First-principles data

compound & symmetry & case & method & remark & energy of formation [eV per atom] \\
\hline
Zr$_{3}$Pd$_{2}$PtIn$_{3}$ & P$\bar{6}$2m, #189 & - & PBEsol & - & -0.69 \\
MgCd2Sc6In3 & C2/m & - & PBEsol & - & -0.39 \\
KRbNaHoF$_{6}$ & P4/nmm, #129 & - & r2SCAN & doubtful: it includes the strain energy of another functional's geometry & -3.54 \\
KLiCdO$_{2}$ & C2/m, #12 & - & r2SCAN & - & -1.50 \\
TiVPt14 & Imm2 & - & PBEsol & - & -0.29 \\
AgAlSnSe$_{4}$ & I$\bar{4}$, #82 & - & PBEsol+D3 & doubtful: it includes the strain energy of another functional's geometry & -0.44 \\
Co4Pt5In & P4/mmm & - & MACE-MPA-0 (machine-learned potential) & - & -0.08 \\
AgIn$_{3}$As$_{2}$Te$_{2}$ & P$\bar{4}$m2, #115 & - & PBEsol & - & -0.20 \\
Na$_{2}$LaYS$_{4}$ & P2/m, #10 & - & LDA & doubtful: it includes the strain energy of another functional's geometry & -1.95 \\
Fe$_{8}$Pt & I4/mmm, #139 & ferromagnetic order & r2SCAN & - & -0.11 \\
CdIn$_{8}$ & I4/mmm, #139 & - & PBEsol & - & 0.01 \\
Sc$_{3}$Sb$_{2}$Te & P$\bar{3}$m1, #164 & - & r2SCAN & - & -1.22 \\
CoPt4 & I4/mmm & spins ferromagnetic & r2SCAN-L & doubtful: it includes the strain energy of another functional's geometry & -0.03 \\
CaAl$_{2}$As$_{2}$ & R$\bar{3}$m, #166 & - & SCAN & doubtful: it includes the strain energy of another functional's geometry & -0.80 \\
Zr$_{3}$Co$_{3}$Zn$_{2}$Hg & Amm2, #38 & 50% unlike-species pairs, Amm2 ordering & PBEsol & - & -0.30 \\
Li$_{3}$Nb$_{2}$S$_{11}$ & C2/c, #15 & - & r2SCAN & doubtful: it includes the strain energy of another functional's geometry & -0.87 \\
YAu$_{2}$GaAl & P4/nmm, #129 & - & MS-B86bl & - & -0.80 \\
Cu4Se3 & I41/amd & - & PBEsol & - & 0.10 \\
Pd$_{3}$Au & Cmmm, #65 & - & PET-OMAD-S (machine-learned potential) & - & -0.04 \\
V$_{3}$IrRh & Cmcm, #63 & - & optPBE-vdW & doubtful: it includes the strain energy of another functional's geometry & -0.29 \\
Ta$_{3}$Mo$_{4}$ & R3m, #160 & - & rSCAN & doubtful: it includes the strain energy of another functional's geometry & -0.14 \\
C$_{26}$H$_{16}$Se$_{2}$ & P2/c, #13 & - & HSE06+D3(BJ) & doubtful: it includes the strain energy of another functional's geometry & 0.05 \\
Fe$_{2}$Pt$_{3}$Co$_{7}$ & C2/m, #12 & - & r2SCAN+rVV10 & - & -0.15 \\
CuGe$_{2}$P$_{3}$ & Imm2, #44 & - & PBEsol & - & -0.11 \\